First-principles data

With rev-vdW-DF2//r2SCAN+rVV10, we obtain for the reaction [C3H4F3S]* + Hf(NMe2)4 → NMe2* + [C3H4F3S]Hf(NMe2)3 (Hf(NMe2)4 = tetrakis(dimethylamido)hafnium) at a full inhibitor layer of CF3C2H4SH (bound by CF3C2H4SH → C3H4SF3* + ½ H2; 6.1 per nm²), less one molecule per cell, on clean (110) facet of W (A = 1.48 nm² per cell) (remark: not checked against measurements; an inhibitor lifts off the surface, over an unknown barrier; from a constrained structure, not a true saddle; the reference layer relaxed to a lower form) an apparent activation energy relative to the separated reactants of 6.83 eV and an E$_a$ from the adsorbed state of 7.33 eV.